Computed values

According to r2SCAN meta-GGA, a Zn atom (bonded to 3 O and 1 H; to 4 O without the defect; 1.92 Å from the defect) at an O vacancy holding one H (charge +1; as H on metal; the missing O was bonded to 2 Ga and 1 Zn; nearest metals Ga at 1.8 Å, Zn at 2.2 Å, Ga at 2.9 Å, Zn at 3.1 Å and Zn at 3.2 Å) in amorphous In-Ga-Zn-O (In:Ga:Zn = 1:1:2) (remark: not checked against measurements; a learned potential made the glass; includes a lasting rearrangement of the glass; without the cell's charged background, about 0.2 eV higher per unit of positive charge; with the core hole its sign may differ) has a Zn 1s XPS binding energy shift (initial-state approximation) referenced to the mean of all Zn sites in the defect-free film of 0.51 eV and a defect-induced initial-state shift in the Zn 1s binding energy of the same atom of 0.95 eV. According to r2SCAN meta-GGA, a Zn atom (neighbours O at 1.90, 1.92 and 1.96 Å; nearest metal Zn at 2.91 Å; 2.24 Å from the defect) at an O vacancy (charge +2; the missing O was bonded to 2 In and 2 Zn; nearest metals In at 2.2 Å, Zn at 2.2 Å, In at 2.3 Å, Zn at 2.8 Å and Zn at 3.4 Å) in amorphous ternary oxide containing indium and zinc in a mole ratio of 1 to 2 (remark: not checked against measurements; a learned potential made the glass; without the cell's charged background, about 0.2 eV higher per unit of positive charge; with the core hole its sign may differ) has a Zn 1s XPS binding energy shift (initial-state approximation) referenced to the mean of all Zn sites in the defect-free film of 0.91 eV and a defect-induced initial-state shift in the Zn 1s binding energy of the same atom of 0.85 eV. At the r2SCAN meta-GGA level, a Zn atom (bonded to 4 O; 3.58 Å from the defect) at an O vacancy (charge +2; the missing O was bonded to 1 Ga and 3 Zn; nearest metals Zn at 2.3 Å, Zn at 2.8 Å, Zn at 3.3 Å, Zn at 3.3 Å and Zn at 3.6 Å) in amorphous ternary oxide containing gallium and zinc in a mole ratio of 1 to 2 (remark: not checked against measurements; a learned potential made the glass; includes a lasting rearrangement of the glass; without the cell's charged background, about 0.2 eV higher per unit of positive charge; with the core hole its sign may differ) shows a Zn 1s XPS binding energy shift (initial-state approximation) referenced to the mean of all Zn sites in the defect-free film of -0.03 eV and a defect-induced initial-state shift in the Zn 1s binding energy of the same atom of 0.32 eV. At the r2SCAN meta-GGA level, a Zn atom (neighbours O at 1.93, 1.96, 1.99 and 2.04 Å; nearest metal Ga at 2.97 Å; 2.04 Å from the defect) at an O vacancy (charge +2; the missing O was bonded to 1 In and 2 Zn; nearest metals Zn at 2.0 Å, In at 2.2 Å, Zn at 2.4 Å, Ga at 2.7 Å and Ga at 2.7 Å) in InGaZnO4 with an amorphous structure (remark: not checked against measurements; a learned potential made the glass; without the cell's charged background, about 0.2 eV higher per unit of positive charge; with the core hole its sign may differ) shows a Zn 1s XPS binding energy shift (initial-state approximation) referenced to the mean of all Zn sites in the defect-free film of -0.01 eV and a defect-induced initial-state shift in the Zn 1s binding energy of the same atom of 0.40 eV. According to r2SCAN meta-GGA, a Zn atom (neighbours O at 1.93, 1.94 and 1.97 Å; H at 1.67 Å; nearest metal Zn at 2.72 Å; 1.67 Å from the defect) at an O vacancy holding two H (charge 0; as two H on metals; the missing O was bonded to 3 In; nearest metals In at 1.9 Å, In at 2.3 Å, In at 2.4 Å, Zn at 3.2 Å and Zn at 3.3 Å) in amorphous ternary oxide containing indium and zinc in a mole ratio of 1 to 1 (remark: not checked against measurements; a learned potential made the glass; includes a lasting rearrangement of the glass; with the core hole its sign may differ) has a Zn 1s XPS binding energy shift (initial-state approximation) referenced to the mean of all Zn sites in the defect-free film of 0.14 eV and a defect-induced initial-state shift in the Zn 1s binding energy of the same atom of -0.21 eV. According to r2SCAN meta-GGA, a Zn atom (bonded to 4 O; 3.22 Å from the defect) at an O vacancy holding one H (charge -1; as H on metal; the missing O was bonded to 4 Zn; nearest metals Zn at 1.6 Å, Zn at 1.8 Å, Zn at 1.8 Å, Zn at 2.5 Å and Zn at 3.4 Å) in amorphous ternary oxide containing gallium and zinc in a mole ratio of 1 to 5 (remark: not checked against measurements; a learned potential made the glass; metals trap two of the electrons, and in HSE06 such forms are almost never as stable as charge +1; without the cell's charged background, about 0.2 eV higher per unit of positive charge; with the core hole its sign may differ) has a Zn 1s XPS binding energy shift (initial-state approximation) referenced to the mean of all Zn sites in the defect-free film of -0.09 eV and a defect-induced initial-state shift in the Zn 1s binding energy of the same atom of -0.08 eV. At the r2SCAN meta-GGA level, a Zn atom (bonded to 4 O; 3.60 Å from the defect) at an O vacancy (charge 0; the missing O was bonded to 3 In; nearest metals In at 1.6 Å, In at 2.0 Å, In at 2.1 Å, Zn at 3.6 Å and Zn at 3.6 Å) in amorphous ternary oxide containing indium and zinc in a mole ratio of 2 to 1 (remark: not checked against measurements; a learned potential made the glass; with the core hole its sign may differ) shows a Zn 1s XPS binding energy shift (initial-state approximation) referenced to the mean of all Zn sites in the defect-free film of 0.12 eV and a defect-induced initial-state shift in the Zn 1s binding energy of the same atom of 0.07 eV. At the r2SCAN meta-GGA level, a Zn atom (bonded to 4 O; 2.48 Å from the defect) at an O vacancy holding two H (charge +2; as one H on metal and a hydroxyl; the missing O was bonded to 2 In, 1 Ga and 1 Zn; nearest metals In at 2.2 Å, Zn at 2.2 Å, In at 2.3 Å, Ga at 2.3 Å and In at 3.4 Å) in amorphous In-Ga-Zn-O (In:Ga:Zn = 5:1:3) (remark: not checked against measurements; a learned potential made the glass; without the cell's charged background, about 0.2 eV higher per unit of positive charge; with the core hole its sign may differ) shows a Zn 1s XPS binding energy shift (initial-state approximation) referenced to the mean of all Zn sites in the defect-free film of 0.17 eV and a defect-induced initial-state shift in the Zn 1s binding energy of the same atom of -0.01 eV.